crystal	symmetry	case	theory	result
platinum gold antimonide Pt6AuSb	Fm-3m	-	PBEsol	bulk elastic modulus 239 GPa
magnesium boron nitride	P4/mmm	+2% strain along [001], no Poisson relaxation	r²SCAN	lowest optical-branch frequency at the BZ center (negative for an imaginary mode) 153.6 cm^-1
titanium hafnium aluminum carbide TiHf4AlC2	P-6m2	-	WC	density of states within about 0.2 eV of the Fermi energy 0.411 states/eV per atom
TiRh4	I4/mmm	-	r²SCAN	theoretical density 10.81 g/cc; mean nearest-neighbour distance 2.656 Å; a 2.752 Å; unit-cell edge length c 18.64 Å; mean Ti-site bond distance (CN = 12) 2.690 Å